First-principles data

gaseous Bi(SH)3⁺, doublet, cation of: tris(sulfanyl)bismuth / ωB97X-D3(BJ) / Hirshfeld charge on Bi: 0.64 e / least positive Hirshfeld charge on one sulfanyl ligand: 0.02 e / most positive Hirshfeld charge on one sulfanyl ligand: 0.17 e / net Hirshfeld spin population at the Bi site: -0.01 / lowest Hirshfeld spin population on one sulfanyl ligand: -0.01 / highest Hirshfeld spin population on one sulfanyl ligand: 0.53
gaseous Bi(vinyl)3⁻, doublet, anion of: trivinylbismuth / ωB97X-D3(BJ) (remark: the ion is at best metastable) / Hirshfeld charge on Bi: 0.10 e / least positive Hirshfeld charge on one vinyl ligand: -0.41 e / most positive Hirshfeld charge on one vinyl ligand: -0.31 e / net Hirshfeld spin population at the Bi site: 0.47 / lowest Hirshfeld spin population on one vinyl ligand: 0.09 / highest Hirshfeld spin population on one vinyl ligand: 0.23